First-principles data

We ran r2SCAN molecular dynamics on the recoil ejection of F from the surface of H-terminated Si(100)-(2×1) (initially one H per dimer atom) with 6.8 H atoms per nm² replaced by F (PKA: outermost F with 1 F–Si bond to the surface, E_PKA = 6.914 eV, direction: outward normal, cell: 1.18 nm², temperature: 0 K, one trajectory) and found that its increase in potential energy at t = 6.73 fs is 1.66 eV, its increase in potential energy at t = 14.88 fs is 3.40 eV, its increase in potential energy at t = 25.39 fs is 4.63 eV, its increase in potential energy at t = 36.53 fs is 5.37 eV, its increase in potential energy at t = 53.04 fs is 5.86 eV and its increase in potential energy at t = 72.19 fs is 5.93 eV.
When the recoil ejection of TiO from the surface of clean TiN(100) surface after addition of 1.4 O/nm² (single 7.891 eV recoil event, entire TiO fragment knocked perpendicularly away from the surface, initially held by 5 Ti–N bonds with its Ti atom 1.66 Å lower than the highest atom, lateral cell area 0.71 nm², 0 K) is calculated with r2SCAN molecular dynamics, the increase in potential energy at t = 10.48 fs is 0.87 eV, the increase in potential energy at t = 22.87 fs is 2.82 eV, the increase in potential energy at t = 38.42 fs is 4.63 eV, the increase in potential energy at t = 58.07 fs is 5.99 eV, the increase in potential energy at t = 86.14 fs is 6.81 eV and the increase in potential energy at t = 119.82 fs is 6.85 eV.
We ran r2SCAN molecular dynamics on the recoil ejection of Cu from the surface of bare Cu(110) (kick 25° from the outward normal at a random open azimuth to the Cu atom, which has 7 Cu-Cu bonds to the surface and is outermost, 0.72 nm² cell at 0 K, one trajectory after a recoil of 6.516 eV) and found that its increase in potential energy at t = 130.84 fs is 3.98 eV and its increase in potential energy at t = 167.59 fs is 4.23 eV.
We ran r2SCAN molecular dynamics on one impact of a neutral 14.3 eV Xe atom on clean Pt(111) surface (45° off-normal incidence, aimed along a line 1.61 Å from one top-layer Pt atom and 1.20 Å from another, substrate temperature 0 K, depths relative to the highest substrate atom, negative above it) (remark: one trajectory, not a mean) and found that its increase in potential energy at t = 90.1 fs is 3.35 eV, its increase in potential energy at t = 104.3 fs is 4.68 eV, its increase in potential energy at t = 128.4 fs is 3.22 eV, its increase in potential energy at t = 186 fs is 3.06 eV, its increase in potential energy at t = 242.2 fs is 3.64 eV and its increase in potential energy at t = 279.9 fs is 3.02 eV.
When one impact of a neutral 25 eV He atom on clean W(100) surface (θ = 0° from the surface normal, impact parameters b_1 = 1.87 Å and b_2 = 1.94 Å (both top-layer W), T_slab = 0 K, depth = 0 at the topmost host atom, negative above) is calculated with r2SCAN molecular dynamics (remark: one trajectory, not a mean), the increase in potential energy at t = 66.7 fs is 1.65 eV.
When one impact of a neutral 15 eV Ar atom on bare monoclinic HfO2(-111) (incident along the normal, aimed at a point 0.1 Å from the middle of the widest gap between the top atoms, on a line that passes 0.30 Å from O 2.0 Å below the top and 1.78 Å from Hf 1.5 Å below the top, slab at 0 K, depths below the host's highest atom, negative above it) is calculated with r2SCAN molecular dynamics (remark: one trajectory, not a mean), the increase in potential energy at t = 1.3 fs is -0.04 eV, the increase in potential energy at t = 8.9 fs is 0.00 eV, the increase in potential energy at t = 16.6 fs is 0.35 eV, the increase in potential energy at t = 24.4 fs is 1.59 eV, the increase in potential energy at t = 33 fs is 5.16 eV and the increase in potential energy at t = 42.1 fs is 10.25 eV.
We ran r2SCAN molecular dynamics on the recoil ejection of NH2 from the surface of NH2/NH-terminated β-Si3N4(10-10) (4.5 and 4.5 nm⁻², respectively) (COM kick to NH2 along the outward normal, E_recoil = 5.418 eV, 1 N-Si bond to slab, group's N at depth 0.52 Å from topmost atom, A_cell = 1.32 nm², T = 0 K, one run) and found that its increase in potential energy at t = 7.01 fs is 1.52 eV, its increase in potential energy at t = 15.56 fs is 2.99 eV, its increase in potential energy at t = 27.56 fs is 4.06 eV, its increase in potential energy at t = 42.56 fs is 4.52 eV and its increase in potential energy at t = 60.56 fs is 4.69 eV.
When the recoil ejection of O from the surface of α-cristobalite SiO2(101) with 4.9 single silanols per nm² (O atom 1.50 Å below the topmost atom, with 2 O-Si bonds to the surface, 12.07 eV recoil along the outward surface normal, 1.63 nm² cell, 0 K, single trajectory) is calculated with r2SCAN molecular dynamics, the increase in potential energy at t = 74.07 fs is 10.44 eV and the increase in potential energy at t = 98.07 fs is 9.58 eV.
When one impact of a neutral 25 eV He atom on MoS2 (monolayer) (incident along the normal, aimed at a point 0.1 Å from the highest Mo atom, on a line that passes 1.77 Å from S at the top and 1.80 Å from S at the top, slab at 0 K, depths below the host's highest atom, negative above it) is calculated with r2SCAN molecular dynamics (remark: one trajectory, not a mean), the increase in potential energy at t = 12.5 fs is 9.09 eV, the increase in potential energy at t = 14.9 fs is 4.46 eV, the increase in potential energy at t = 17.1 fs is 1.82 eV, the increase in potential energy at t = 19.1 fs is 1.10 eV, the increase in potential energy at t = 21.2 fs is 1.18 eV and the increase in potential energy at t = 64.7 fs is 1.86 eV.
When one impact of a neutral 35 eV Ar atom on free sheet of graphene (arriving at 90° to the surface plane, directed at a point 0.1 Å from the center of the broadest gap among the uppermost atoms, line of approach 1.32 and 1.36 Å from two top carbon atoms, target at 0 K, depths beneath the host's outermost atom, negative toward the vacuum) is calculated with r2SCAN molecular dynamics (remark: one trajectory, not a mean), the increase in potential energy at t = 1 fs is -0.02 eV, the increase in potential energy at t = 6 fs is 0.45 eV, the increase in potential energy at t = 11.1 fs is 3.73 eV, the increase in potential energy at t = 16.8 fs is 14.38 eV, the increase in potential energy at t = 19.7 fs is 18.95 eV and the increase in potential energy at t = 31.8 fs is 18.10 eV.
When one impact of a neutral 25 eV F atom on clean Mo(110) surface (target at 0 K, bombarded at normal incidence, line of incidence 0.87 Å from Mo in the surface plane and 0.84 Å from Mo 2.1 Å beneath it, depth zero at the highest host atom, negative on the vacuum side) is calculated with r2SCAN molecular dynamics (remark: one trajectory, not a mean), the increase in potential energy at t = 0.5 fs is -2.47 eV, the increase in potential energy at t = 4.3 fs is -3.84 eV, the increase in potential energy at t = 7.9 fs is -4.38 eV, the increase in potential energy at t = 11.8 fs is 6.16 eV, the increase in potential energy at t = 13.2 fs is 10.80 eV and the increase in potential energy at t = 17 fs is 1.07 eV.
We ran r2SCAN molecular dynamics on the recoil ejection of O from the surface of bare (100)-oriented MgO surface (kick 25° from the outward normal at a random open azimuth to the O atom, which has 5 O-Mg bonds to the surface and is outermost, 1.41 nm² cell at 0 K, one trajectory after a recoil of 13.17 eV) and found that its increase in potential energy at t = 43.91 fs is 8.99 eV, its increase in potential energy at t = 54.09 fs is 9.31 eV and its increase in potential energy at t = 64.94 fs is 9.86 eV.
When one impact of a neutral 25 eV Ar atom on clean Ru(0001) surface (arriving at 90° to the surface plane, directed at a point 0.1 Å from the center of the broadest gap among the uppermost atoms, line of approach 1.46 and 1.58 Å from two top ruthenium atoms, target at 0 K, depths beneath the host's outermost atom, negative toward the vacuum) is calculated with r2SCAN molecular dynamics (remark: one trajectory, not a mean), the increase in potential energy at t = 35.8 fs is 17.17 eV, the increase in potential energy at t = 66.7 fs is 15.06 eV, the increase in potential energy at t = 86.5 fs is 12.45 eV, the increase in potential energy at t = 103.6 fs is 15.15 eV, the increase in potential energy at t = 120.1 fs is 16.80 eV and the increase in potential energy at t = 136.4 fs is 15.03 eV.